Calculated properties

Within LAK ΔSCF on r²SCAN geometries, amorphous InGaO_x (In/Ga = 1/1) (defect-free, melt-quenched sample 7) (remark: such values missed their lab check; a learned potential made the glass) is found to have a Δ(ΔBE) vs. crystalline In2O3 (mean O 1s BE minus mean In 3d BE) of 0.14 eV and a shift in mean XPS binding energy difference (O 1s − Ga 2p), referenced to crystalline β-phase Ga2O3 of -0.33 eV.